DFT results

Q: What does SevenNet-0 (machine-learned potential) give for AlInCO in P3m1, no. 156 (remark: doubtful: the cell and its end members may not have kept one structure)?
A: The excess enthalpy over a mechanical mixture of P3m1 In2CO and P3m1 Al2CO is 192.2 meV atom⁻¹.